Simulation summary

formula  symmetry  system  functional  remark  result
gas-phase reaction Hf(GeH3)(NMe2)3 → Hf(NMe2)3 + GeH3  -  -  a collision-limit estimate on CCSD(T)//PBE0-D3(BJ)  not checked against measurements  log₁₀ of the upper-bound high-pressure-limit rate coefficient in s⁻¹ at 200 °C -15.4; log₁₀ of the upper-bound high-pressure-limit rate coefficient in s⁻¹ at 300 °C -9.5; log₁₀ of the upper-bound high-pressure-limit rate coefficient in s⁻¹ at 400 °C -5.4
IrCp(CO) adsorbed on Si-terminated IrSi(011) (axes b < a < c)  -  -  rev-vdW-DF2  this method missed its lab check; some starts fell apart, so it may be short-lived  E_f (vs. Ir(s), CH4(g), H2O(g), H2(g)) 6.46 eV
gaseous NbS2  -  name: niobium disulfide  binary-encounter-Bethe (BEB) theory on Hartree-Fock orbitals with an ωB97M-V threshold  not checked against measurements; Hartree-Fock's electronic state may differ from DFT's  total ionization cross section at an incident electron energy of 8 eV 0.00616 Å²; total ionization cross section at an incident electron energy of 10 eV 0.473 Å²; total ionization cross section at an incident electron energy of 12 eV 1.78 Å²; total ionization cross section at an incident electron energy of 15 eV 4.44 Å²; total ionization cross section at an incident electron energy of 20 eV 7.68 Å²; total ionization cross section at an incident electron energy of 30 eV 11.2 Å²
threefold-coordinated C atom with one dangling bond and three Si neighbours, near the interface between SiO2 and the polar (0001) and (000-1) faces of 4H-SiC (model no. 4)  -  0.8 Å into the 4H-SiC from interface 2, the C face, (000-1), of 4H-SiC against SiO2, total charge 0, reaction: C• + H2 → C-H + H  RPBE  one path at one site in one model; the products have a lower arrangement; the same calculation in HSE06 missed its lab check  back-reaction barrier, E_b,rev 0.05 eV; ΔE_rxn 0.04 eV
reaction Ir(acac)2* → Ir(acac)* + acac* on Al/Ir-terminated IrAl(110)  -  acac: acetylacetonate  RPBE//rev-vdW-DF2  this method puts whole depositions too far uphill  Δ_rE for separately adsorbed species -0.35 eV
Si in place of one Ti atom 2.8 Å below the Si/Ti-terminated C54-TiSi2(131) surface  -  unit cell with a < b < c, Si leaves the site during geometry optimization  rev-vdW-DF2  this method missed its lab check on pure metals; metastable, as a structure with a displaced host atom lies lower  Si-for-Ti substitution energy vs. solid silicon and titanium 3.59 eV; seg. energy (ref. like site at depth 4.6 Å, negative favors this site) -0.22 eV
amorphous Ga-Zn oxide (Ga:Zn = 5:1)  -  Ga atom (bonded to 4 O; 3.60 Å from the defect) at interstitial H (charge -1; as H on metal; nearest metals Ga at 1.6 Å, Ga at 2.5 Å, Ga at 2.8 Å, Ga at 3.0 Å and Ga at 3.3 Å)  LAK on r2SCAN geometries  such values missed their lab check; a learned potential made the glass; usually not the lowest form at this charge  gallium-71 quadrupolar coupling C_Q -16.9 MHz
the aqueous conversion of [MoO2F3(H2O)]⁻ (distorted octahedral, singlet) to [MoO2F3]⁻ (trigonal bipyramidal, singlet)  -  balanced by liquid water  PBE0-D3(BJ)/SMD//B3LYP-D4 with no outer waters  not checked against measurements  ΔG° at 25 °C -10.8 kJ/mol
N on the O site of an amorphous Al2O3 film stacked between Mo(110) electrodes  -  in amorphous Al2O3, 9.0 Å from the outermost electrode layer at interface 1, site with 3 Al nearest neighbours, areal density 8.9×10¹³ cm⁻²  r²SCAN  one site in one model; the defect moves or rebonds away from this site  electrons donated by the defect to the electrode (Bader) -0.18; net atomic charge of N from Bader analysis -2.40 e; shortest interatomic distance from the N atom to a bonded neighbor, Al 1.84 Å
H2O adsorbed on Co/Si-terminated CoSi2(110)  -  -  rev-vdW-DF2  this method missed its lab check on binding energies  harmonic Gibbs free energy of adsorption at 10 Pa and 200 °C 0.55 eV; harmonic Gibbs free energy of adsorption at 10 Pa and 300 °C 0.75 eV; harmonic Gibbs free energy of adsorption at 10 Pa and 400 °C 0.95 eV
Ir  Fm-3m  free-standing 0.95 nm thick (110) film, 7 atomic layers, 300 K, current along [001]  r²SCAN  not checked against measurements  ballistic conductance per width G/W at -0.2 eV relative to the Fermi level 18.0 G₀/nm; ballistic conductance per width G/W at -0.1 eV relative to the Fermi level 17.9 G₀/nm; ballistic conductance per width G/W at +0.1 eV relative to the Fermi level 14.7 G₀/nm; ballistic conductance per width G/W at +0.2 eV relative to the Fermi level 14.3 G₀/nm
gas-phase dissociative ionization e⁻ + ZnCl(dmae) → ZnCl + dmae⁺ (rearranged) + 2 e⁻  -  dmae: 2-dimethylaminoethoxo  PBE0-D3(BJ)//ωB97X-D3(BJ)  not checked against measurements  thermodynamic threshold (T = 0 K) 9.02 eV